Computed values

Q: What does r2SCAN+D4 give for HI3O8 [P2_1/c, #14]?
A: The calculated least direct gap is 2.95 eV.

Task: estimate the HSE06 result for Rb2SiAs2 [Ibam].
Answer: calculated least direct gap 2.19 eV

Task: estimate the r2SCAN result for Li2O5Si2 [Pbcn, #60].
Answer: calculated least direct gap 6.25 eV

Task: estimate the HSE06 result for PtSe4Zr [P2/c, #13].
Answer: calculated least direct gap 1.29 eV

Q: What does HSE06 give for Ag2HgO2 [C2/c, #15]?
A: The calculated least direct gap is 1.22 eV.

Q: What does HSE06 give for MgO4S [I4_1/amd, #141]?
A: The calculated least direct gap is 7.94 eV.

Task: estimate the HSE06 result for In2MgTe4 [I-4, #82].
Answer: calculated least direct gap 2.01 eV and calculated band gap with spin-orbit coupling 1.71 eV

Task: estimate the HSE06 result for InMgO9P3 [P-6c2, #188].
Answer: calculated least direct gap 4.35 eV